First-principles data

When tetraisopropoxohafnium adsorbed on a-Si3N4 with 4.3 NH2/nm² and 4.3 NH/nm² (simulation cell cross-section 2.33 nm²) is calculated with optB88-vdW//r2SCAN+rVV10 (remark: not checked against measurements; one patch of a glass that a learned potential made; the slab has a lower form), the molecular adsorption energy (negative if bound) is -2.18 eV.
When bis(ethylcyclopentadienyl)ruthenium adsorbed on a full inhibitor layer of ethanol (bound by EtOH → C2H5O* + ½ H2; 5.9 per nm²) on clean Mo(110) (simulation cell cross-section 1.54 nm²) is calculated with rev-vdW-DF2//r2SCAN+rVV10 (remark: not checked against measurements), the molecular adsorption energy (negative if bound) is -0.59 eV.
We ran rev-vdW-DF2//r2SCAN+rVV10 on (benzene)(1,3-cyclohexadiene)ruthenium adsorbed on a full inhibitor layer of butanethiol (bound by BuSH → C4H9S* + ½ H2; 5.6 per nm²), less one molecule per cell, on TiN (100), bare (simulation cell cross-section 1.78 nm²) (remark: not checked against measurements; the reference layer relaxed to a lower form) and found that its molecular adsorption energy (negative if bound) is -0.55 eV.
When MoO2Cl2 adsorbed on a full inhibitor layer of (dimethylamino)trimethylsilane (bound by SiMe3(NMe2) + H* → SiC3H9* + C2H7N; 2.7 per nm²) on amorphous Al2O3 with 7.2 OH per nm² (1.11 nm² cell) is calculated with optB88-vdW//r2SCAN+rVV10 (remark: not checked against measurements; one patch of a glass that a learned potential made; the slab has a lower form), the molecular adsorption energy (negative if bound) is -0.78 eV.